DFT results

Cu(100), with half a layer of Cl in fourfold hollows (c(2×2)), recoil ejection of Cu from the surface, kick along the outward normal to the Cu atom, which has 8 Cu-Cu and 2 Cu-Cl bonds to the surface and lies 1.66 Å below the highest atom, 1.01 nm² cell at 0 K by r²SCAN molecular dynamics (remark: not checked against measurements) -> estimated outward kinetic energy of the ejected CuCl2 after a recoil of 6.634 eV 0.16 eV